Calculated properties

Within r²SCAN, KYbW2O8 (C2/c) is found to have a V/N of 12.9 A^3/atom.
AuTi$_6$Sb$_2$ (P$\bar{6}$2m) was studied in r²SCAN, where its L* (CIELAB colour) equals 77, its a* equals 4, its b* equals 0.00 and its metric chroma C*$_{ab}$ equals 4.
Ba2CaLaSe4 (P2/m) was studied in r2SCAN+rVV10, where its unscreened plasma energy of the conduction electrons equals 3.04 eV, its unscreened plasma energy (minimum over polarisation directions) equals 2.87 eV, its lowest plasmon excitation energy equals 1.28 eV, its photon-energy span of the clear window above the plasmon equals 1.97 eV, its fraction of incident sunlight absorbed by an opaque specimen equals 73 % and its luminous transmittance T$_{lum}$ for a 10 nm thin film equals 93 %.
UPt$_3$Cs$_2$S$_6$ (Fmmm) was studied in r2SCAN+rVV10, where its closest Pt–S contact distance equals 2.35 angstrom, its closest U–S contact distance equals 2.73 angstrom and its closest Cs–S contact distance equals 3.37 angstrom.
GaCoTb$_3$S$_7$ (P6$_3$) was studied in r2SCAN shifted to the HSE06 gap, where its optical permittivity ε$_{opt}$ equals 6.43, its optical absorption coefficient for vertical transitions at a wavelength of 589 nm equals 0.43 per μm and its η$_{max}$ of an ideal 0.5 μm thick solar cell (direct transitions only) equals 19.3 %.
Zr$_2$In$_2$MnSe$_6$ (C2/m) was studied in r2SCAN+rVV10, where its elastic constant C$_{44}$ equals 20.5 GPa, its elastic constant C$_{55}$ equals 24.4 GPa, its elastic constant C$_{66}$ equals 26.8 GPa, its elastic constant C$_{15}$ equals -9.0 GPa, its elastic constant C$_{25}$ equals 5.7 GPa and its elastic constant C$_{35}$ equals 0.7 GPa.
IrNi$_2$Te$_6$ (P$\bar{3}$1m) was studied in r2SCAN+rVV10, where its mean Bader atomic volume of nickel equals 12.7 Å3, its mean Bader atomic volume of iridium equals 20.3 Å3 and its mean Bader atomic volume of tellurium equals 27.6 Å3.
In$_2$ZnRbBr$_5$ (I4/mcm) was studied in r2SCAN+rVV10, where its closest Zn–Br contact distance equals 2.41 angstrom, its closest In–Br contact distance equals 3.23 angstrom and its closest Rb–Br contact distance equals 3.55 angstrom.
Within r²SCAN, La4Ag3Au2 (P-3m1) (remark: metallic, and in good metals electrons carry most of the heat) is found to have a K/μ of 3.44, a longitudinal elastic wave velocity (v$_l$) of 3.03 km/s, a transverse sound velocity of 1.39 km/s, an average sound velocity of 1.57 km/s, a characteristic Debye temperature Θ of 158 K and a theoretical minimum κ$_L$ of 0.37 W/m-K.
Within r²SCAN, Na2LiOCl (P4/mmm) is found to have a splitting of the top two valence bands of 0.00 eV.
Within r2SCAN+rVV10 shifted to the HSE06 gap, Cd$_2$Cu$_2$Sr$_3$Sb$_4$ (P$\bar{3}$m1) is found to have an ordinary refractive index at 589 nm of 4.74 and a refractive index along the c axis at 589 nm of 4.45.
Sr2Au3In6 (P-62m) was studied in r²SCAN, where its resistivity × MFP, worst axis equals 39.5 ×10⁻¹⁶ Ω m².
IrRuCa$_2$O$_6$ (C2/m) was studied in r2SCAN shifted to the HSE06 gap, where its 589 nm refractive index along an indicatrix axis inclined at 9° to a equals 2.39, its n(589 nm, E nearly ⊥ ac) equals 3.17 and its RI at 589 nm (close to the ab-plane normal) equals 3.39.
Within r²SCAN, ScNp$_3$U$_2$P$_6$ (C2/m) is found to have a net magnetization of 0.72 T and a spin polarization at the Fermi level of 60 %.
Within r²SCAN, YScPd6 (P4/mmm) is found to have a density of electronic states at ε$_F$ of 0.47 per eV per atom.
Ru$_6$Zr$_5$Mg (Immm) was studied in r²SCAN, where its avg. Im ε$_{inter}$ for λ from 800 to 2500 nm equals 21.